Simulation summary

1. VFeCoGa (F-43m), -1.6% biaxial strain in the (001) plane: PBEsol+SOC electronic density of states near the Fermi level (within about 0.2 eV) 0.818 states/eV per atom, maximum site-projected spin moment 0.528 μB, maximum absolute m$_{orb}$ over all atomic sites 0.002 μB
2. Cd$_2$HfO$_4$ (C2/m), +0.75% biaxial strain in the (001) plane: LDA strain energy per atom 0.533 meV per atom, avg. in-plane stress (+ = tension) 1.122 GPa
3. MgPtO3 (Cmcm): r2SCAN (remark: doubtful) orientationally averaged effective hole mass (harmonic average) 2.114 mₑ
4. titanium monotelluride (Pnma): r2SCAN electronic density of states near the Fermi level (within about 0.2 eV) 0.663 states/eV per atom
5. LuHfSbO$_6$ (P312), on the lattice of LaHfSbO6: r2SCAN computed energy gap 3.5 eV
6. LiRbNa$_2$S$_2$ (P4mm): SOGGA11 (remark: without LO-TO splitting) top zone-centre optical mode 493 1/cm
7. ScGaCO (R-3m): PBEsol bulk modulus B 176 GPa
8. CoSi (Immm): LDA electronic density of states near the Fermi level (within about 0.2 eV) 0.554 states/eV per atom, average Fermi velocity 3.065 10⁵ m/s
9. LaYBi$_2$ (R-3m): rev-vdW-DF2 (remark: doubtful: it includes the strain energy of another functional's geometry) formation energy from the elements -1.0 eV/atom
10. chalcopyrite magnesium silicon nitride (I-42d), at 20 GPa: evGW0@PBEsol computed energy gap 5.2 eV; vs measured: MgSiN2 (Pna21) at ambient pressure: band gap 5.6 eV (X-ray emission and absorption)
11. Ca$_3$SiO (Imma): PET-MAD-S 1.6 (machine-learned potential) (remark: without LO-TO splitting) top zone-centre optical mode 397 1/cm
12. LaMg2Zn2 (I4/mmm), on the lattice of SrMg2Zn2: HISS computed energy gap 0.0 eV
13. Sc$_3$Ir$_3$Rh$_3$Al$_2$Ga (Imm2): r2SCAN electronic density of states near the Fermi level (within about 0.4 eV) 0.213 states/eV per atom, Γ-point frequency of the computational cell's topmost phonon branch 349.2 1/cm, ΔH$_{mix}$ relative to ScIrRhGa (F-43m) and ScIrRhAl (F-43m) -0.967 meV per atom
14. Ge$_2$Si$_5$C (Pmm2): LDA (remark: doubtful: it includes the strain energy of another functional's geometry) formation energy from the elements 0.2 eV/atom
15. ZnCdHgAsI$_3$ (Pm): BEEF-vdW orientationally averaged effective hole mass (harmonic average) 0.345 mₑ, ΔH$_{mix}$ relative to Cd$_2$HgAsI$_3$ (Pm) and Zn$_2$HgAsI$_3$ (Pm) -1.018 meV per atom
16. Li1 Na1 Se2 Zn1 (P3m1, no. 156): PBEsol (remark: doubtful) static ε$_r$ 11